orthorhombic ordered GeS0.5Se0.5 (#31), +1.2% shear strain between [100] and [001] by rVV10 -> strain energy 0.358 meV/atom, tangential stress 0.408 GPa
trigonal VS2 (#164), +3.6% biaxial strain in the (0001) plane by DFT (LDA) (remark: doubtful: it includes the strain energy of another functional's geometry) -> strain energy 43.27 meV/atom
tetragonal PbSnSSe (#123), +2% uniaxial strain along [110] by LAK -> strain energy 3.471 meV/atom, uniaxial normal stress (compression negative) 1.892 GPa
CaSc2Si2O8 (P-3c1), -0.8% biaxial strain in the (0001) plane by PET-OMat-S (machine-learned potential) -> strain energy 0.729 meV/atom, direction-averaged in-plane stress σip (positive for tension) -0.974 GPa
rhombohedral Ti8C5 (#166), -2.4% biaxial strain in the (0001) plane by GFN1-xTB (tight binding) -> strain energy 15.33 meV/atom, direction-averaged in-plane stress σip (positive for tension) -9.409 GPa
β-LiGaO2, -1% uniaxial strain along [010] by MACE-MPA-0+D3(BJ) (machine-learned potential) -> strain energy 0.379 meV/atom, uniaxial normal stress (compression negative) -1.122 GPa
monoclinic ordered Ge0.5Si2.5N4 (#6), -3.6% biaxial strain in the (100) plane by GFN1-xTB (tight binding) -> strain energy 32.41 meV/atom, direction-averaged in-plane stress σip (positive for tension) -12.81 GPa
orthorhombic AgAu2Sn (#25), +2.4% uniaxial strain along [010] by DFT-r2SCAN (remark: doubtful: the k-mesh, or the interpolation on it, may be too coarse) -> strain energy 2.127 meV/atom, uniaxial normal stress (compression negative) 0.978 GPa
hexagonal CsBa2AsBr2 (#187), +1.5% biaxial strain in the (0001) plane, other dimensions held by PET-OMAD-S+D3(BJ) (machine-learned potential) -> strain energy 3.262 meV/atom, direction-averaged in-plane stress σip (positive for tension) 0.881 GPa
orthorhombic MgCd2Zn3O6 (#21), +1.5% shear strain between [100] and [010] by DFT-PBE -> strain energy 0.501 meV/atom, tangential stress 0.781 GPa
Nb3CN2 (Pmmn), -2% biaxial strain in the (001) plane by PET-OMAD-S (machine-learned potential) -> strain energy 14.01 meV/atom, direction-averaged in-plane stress σip (positive for tension) -10.58 GPa
ilmenite-type CaSnO3, +1% uniaxial strain along [0001], other dimensions held by rigid-ion Morse (force field) -> strain energy 0.762 meV/atom, uniaxial normal stress (compression negative) 1.802 GPa
Ag8SnSe6 (Pmn21), +3% biaxial strain in the (001) plane by PET-MAD-S 1.6 (machine-learned potential) -> strain energy 6.089 meV/atom, direction-averaged in-plane stress σip (positive for tension) 1.390 GPa
W2MoS5Se, nanosheet, -0.5% uniaxial strain along a shortest lattice vector by GFN1-xTB (tight binding) -> strain energy 0.241 meV/atom, uniaxial stress (tension positive) -0.515 N/m
high-temperature clinoenstatite (MgSiO3) (C2/c), -1% uniaxial strain along [001] by DFT-PBE -> strain energy 0.659 meV/atom, uniaxial normal stress (compression negative) -1.721 GPa
MnP-type IrSi (Pnma), +2.25% shear strain between [100] and [010] by MACE-MPA-0 (machine-learned potential) -> strain energy 2.427 meV/atom, tangential stress 2.389 GPa
WSSe, nanosheet, +1.5% biaxial strain in its plane by DFT-PBEsol -> strain energy 6.454 meV/atom, average in-plane stress (tensile positive) 2.385 N/m
monoclinic ordered AlTa0.5Nb0.5O4 (#8), +3.6% biaxial strain in the (001) plane, other dimensions held by DFT-PBEsol -> strain energy 38.92 meV/atom, direction-averaged in-plane stress σip (positive for tension) 13.37 GPa
orthorhombic HfTa3O8 (#47), -4.5% uniaxial strain along [010] by PET-MAD-S 1.6 (machine-learned potential) -> strain energy 31.18 meV/atom, uniaxial normal stress (compression negative) -19.52 GPa
zircon-type HfSiO4, +4.5% shear strain between [110] and [001] by PET-OMAD-S (machine-learned potential) -> strain energy 7.297 meV/atom, tangential stress 4.853 GPa
monoclinic RbLaHfZrO6 (#8), +4.5% shear strain between [010] and [001] by DFT-PBE -> strain energy 6.499 meV/atom, tangential stress 3.272 GPa
CSi3 (P-4m2), +2.25% shear strain between [100] and [001] by DFT-PBEsol (remark: doubtful: it includes the strain energy of another functional's geometry) -> strain energy 2.542 meV/atom
YHfCo11 (Imm2), +3.38% shear strain between [001] and [010] by PET-OMat-S (machine-learned potential) -> strain energy 1.995 meV/atom, tangential stress 1.460 GPa
CdI2-type HfSe2, +0.8% biaxial strain in the (0001) plane by PBE+D3(BJ) -> strain energy 1.287 meV/atom, direction-averaged in-plane stress σip (positive for tension) 1.101 GPa